First-principles data

Task: estimate the hybrid DFT (HSE06) result for VCr4Al (space group P4/mmm).
Answer: computed energy band gap 0.00 eV